{"compound": "amorphous In-Ga-Zn-O (In:Ga:Zn = 4:1:1)", "system": "In atom (bonded to 6 O; to 5 O without the defect; 3.50 Å from the defect) at an O vacancy holding one H (charge +1; as H on metal; the missing O was bonded to 4 In; nearest metals In at 2.0 Å, In at 2.1 Å, In at 2.2 Å, In at 2.8 Å and In at 3.7 Å)", "method": "LAK on r²SCAN geometries", "remark": "such values missed their lab check, which had only other elements; a learned potential made the glass", "C_Q (e²qQ/h) of ¹¹⁵In [MHz]": -209}
{"compound": "amorphous In-Ga-Zn-O (In:Ga:Zn = 4:2:3)", "system": "In atom (bonded to 5 O; 3.59 Å from the defect) at an O vacancy holding one H (charge +1; as H on metal; the missing O was bonded to 2 In and 1 Zn; nearest metals In at 2.0 Å, Zn at 2.1 Å, In at 2.1 Å, Ga at 3.5 Å and In at 3.5 Å)", "method": "HSE06 on r²SCAN geometries", "remark": "such values missed their lab check, which had only other elements; a learned potential made the glass", "C_Q (e²qQ/h) of ¹¹⁵In [MHz]": -172}
{"compound": "amorphous InGaZnO4 (cooled at 3 K/ps)", "system": "In atom (bonded to 6 O at 2.02 to 2.45 Å), defect-free, quenched sample 7", "method": "r2SCAN", "remark": "such values missed their lab check, which had only other elements; a learned potential made the glass", "C_Q (e²qQ/h) of ¹¹⁵In [MHz]": 179, "quadrupole asymmetry parameter η": 0.88}
{"compound": "amorphous In-Ga-Zn-O (In:Ga:Zn = 2:3:1)", "system": "In atom (bonded to 5 O; to 6 O without the defect; 2.33 Å from the defect) at an O vacancy (charge 0; the missing O was bonded to 2 In and 1 Ga; nearest metals In at 2.2 Å, In at 2.3 Å, Ga at 2.9 Å, In at 3.0 Å and Zn at 3.4 Å)", "method": "r2SCAN", "remark": "such values missed their lab check, which had only other elements; a learned potential made the glass; it may ionize in a larger cell; the sign means little, as η is near 1", "C_Q (e²qQ/h) of ¹¹⁵In [MHz]": 365, "quadrupole asymmetry parameter η": 0.95}
{"compound": "amorphous In-Ga-Zn oxide (In:Ga:Zn = 2:1:1)", "system": "In atom (bonded to 5 O and 1 H; to 6 O without the defect; 2.07 Å from the defect) at an O vacancy holding one H (charge +1; as H on metal; the missing O was bonded to 2 In and 1 Ga; nearest metals In at 2.1 Å, In at 2.1 Å, Ga at 2.8 Å, Zn at 3.7 Å and Ga at 3.9 Å)", "method": "HSE06 on r²SCAN geometries", "remark": "such values missed their lab check, which had only other elements; a learned potential made the glass; includes a lasting rearrangement of the glass", "C_Q (e²qQ/h) of ¹¹⁵In [MHz]": 184}
{"compound": "amorphous In-Ga-Zn-O (In:Ga:Zn = 3:2:1)", "system": "In atom (bonded to 4 O; to 5 O without the defect; 2.33 Å from the defect) at an O vacancy (charge 0; the missing O was bonded to 2 In and 1 Zn; nearest metals In at 1.6 Å, In at 2.3 Å, Ga at 2.8 Å, Zn at 2.9 Å and Ga at 3.4 Å)", "method": "r2SCAN", "remark": "such values missed their lab check, which had only other elements; a learned potential made the glass", "C_Q (e²qQ/h) of ¹¹⁵In [MHz]": -215, "quadrupole asymmetry parameter η": 0.64}
{"compound": "amorphous ternary oxide containing indium and zinc in a mole ratio of 1 to 1", "system": "In atom (with a share of the trapped electrons; neighbours O at 2.17, 2.18, 2.19, 2.49 and 2.53 Å; nearest metal Zn at 2.98 Å; 1.95 Å from the defect) at an O vacancy (charge 0; the missing O was bonded to 2 In and 2 Zn; nearest metals Zn at 1.6 Å, In at 2.0 Å, Zn at 2.1 Å, In at 2.3 Å and Zn at 3.4 Å)", "method": "r2SCAN", "remark": "such values missed their lab check, which had only other elements; a learned potential made the glass; it may ionize in a larger cell", "C_Q (e²qQ/h) of ¹¹⁵In [MHz]": 197, "quadrupole asymmetry parameter η": 0.18}
{"compound": "amorphous ternary oxide containing indium and gallium in a mole ratio of 3 to 1", "system": "In atom (bonded to 5 O; to 6 O without the defect; 2.97 Å from the defect) at an O vacancy holding two H (charge +2; as one H on metal and a hydroxyl; the missing O was bonded to 3 In; nearest metals In at 1.8 Å, In at 2.2 Å, In at 2.3 Å, In at 3.7 Å and In at 3.7 Å)", "method": "HSE06 on r²SCAN geometries", "remark": "such values missed their lab check, which had only other elements; a learned potential made the glass", "C_Q (e²qQ/h) of ¹¹⁵In [MHz]": 247}
{"compound": "amorphous ternary oxide containing indium and gallium in a mole ratio of 1 to 1", "system": "In atom (bonded to 5 O; to 6 O without the defect; 3.89 Å from the defect) at interstitial H (charge -1; as a hydroxyl; nearest metals Ga at 2.4 Å, In at 2.6 Å, In at 2.7 Å, Ga at 2.8 Å and Ga at 2.9 Å)", "method": "r2SCAN", "remark": "such values missed their lab check, which had only other elements; a learned potential made the glass; the structure isn't a minimum in HSE06; metals trap two of the electrons, and in HSE06 such forms are almost never as stable as charge +1; includes a lasting rearrangement of the glass", "C_Q (e²qQ/h) of ¹¹⁵In [MHz]": -112, "quadrupole asymmetry parameter η": 0.33}
{"compound": "amorphous In-Ga-Zn-O (In:Ga:Zn = 5:1:6)", "system": "In atom (bonded to 6 O at 2.09 to 2.44 Å), quenched sample no. 2, free of defects", "method": "LAK on r²SCAN geometries", "remark": "such values missed their lab check, which had only other elements; a learned potential made the glass; the sign means little, as η is near 1", "C_Q (e²qQ/h) of ¹¹⁵In [MHz]": 220}
{"compound": "amorphous In-Ga-Zn-O (In:Ga:Zn = 3:1:2)", "system": "In atom (bonded to 6 O; 2.53 Å from the defect) at an O vacancy holding two H (charge +2; as one H on metal and a hydroxyl; the missing O was bonded to 2 In and 1 Ga; nearest metals Ga at 1.8 Å, In at 2.2 Å, In at 2.4 Å, Ga at 3.4 Å and Zn at 3.5 Å)", "method": "r2SCAN", "remark": "such values missed their lab check, which had only other elements; a learned potential made the glass", "C_Q (e²qQ/h) of ¹¹⁵In [MHz]": 195, "quadrupole asymmetry parameter η": 0.08}
{"compound": "amorphous In-Ga-Zn-O (In:Ga:Zn = 2:2:1)", "system": "In atom (bonded to 5 O at 2.03 to 2.26 Å), quenched sample no. 1, free of defects", "method": "r²SCAN with semicore states", "remark": "such values missed their lab check, which had only other elements; a learned potential made the glass", "C_Q (e²qQ/h) of ¹¹⁵In [MHz]": -170}
{"compound": "amorphous In-Ga-Zn-O (In:Ga:Zn = 10:1:1)", "system": "In atom (bonded to 5 O; 3.84 Å from the defect) at interstitial H (charge +1; as a hydroxyl; nearest metals Ga at 2.4 Å, In at 2.6 Å, In at 2.9 Å, In at 3.1 Å and In at 3.3 Å)", "method": "LAK on r²SCAN geometries", "remark": "such values missed their lab check, which had only other elements; a learned potential made the glass; includes a lasting rearrangement of the glass", "C_Q (e²qQ/h) of ¹¹⁵In [MHz]": 240}
{"compound": "non-crystalline In2O3", "system": "In atom (bonded to 5 O; to 4 O without the defect; 3.46 Å from the defect) at interstitial H (charge +1; as a hydroxyl; nearest metals In at 2.7 Å, In at 2.8 Å, In at 3.1 Å, In at 3.2 Å and In at 3.2 Å)", "method": "r2SCAN", "remark": "such values missed their lab check, which had only other elements; a learned potential made the glass; includes a lasting rearrangement of the glass; the sign means little, as η is near 1", "C_Q (e²qQ/h) of ¹¹⁵In [MHz]": -259, "quadrupole asymmetry parameter η": 0.93}
{"compound": "amorphous In-Ga-Zn-O (In:Ga:Zn = 3:1:1)", "system": "In atom (bonded to 5 O; 3.90 Å from the defect) at interstitial H (charge -1; as H on metal; nearest metals In at 1.8 Å, Ga at 1.9 Å, In at 2.8 Å, In at 3.0 Å and In at 3.2 Å)", "method": "HSE06 on r²SCAN geometries", "remark": "such values missed their lab check, which had only other elements; a learned potential made the glass; usually not the lowest form at this charge; the sign means little, as η is near 1", "C_Q (e²qQ/h) of ¹¹⁵In [MHz]": -203}
{"compound": "amorphous In-Ga-Zn oxide (In:Ga:Zn = 5:1:3)", "system": "In atom (bonded to 6 O; 3.35 Å from the defect) at an O vacancy (charge +2; the missing O was bonded to 1 In, 1 Ga and 2 Zn; nearest metals Zn at 2.0 Å, Zn at 2.3 Å, In at 2.6 Å, Ga at 2.9 Å and Ga at 3.2 Å)", "method": "r2SCAN", "remark": "such values missed their lab check, which had only other elements; a learned potential made the glass; includes a lasting rearrangement of the glass", "C_Q (e²qQ/h) of ¹¹⁵In [MHz]": -209, "quadrupole asymmetry parameter η": 0.70}
{"compound": "amorphous In-Ga-Zn-O (In:Ga:Zn = 2:1:2)", "system": "In atom (bonded to 5 O; 3.73 Å from the defect) at an O vacancy holding two H (charge +2; as one H on metal and a hydroxyl; the missing O was bonded to 2 In and 2 Zn; nearest metals In at 2.2 Å, In at 2.6 Å, Zn at 2.7 Å, Zn at 3.0 Å and In at 3.8 Å)", "method": "HSE06 on r²SCAN geometries", "remark": "such values missed their lab check, which had only other elements; a learned potential made the glass; the structure isn't a minimum in HSE06; the sign means little, as η is near 1", "C_Q (e²qQ/h) of ¹¹⁵In [MHz]": 247}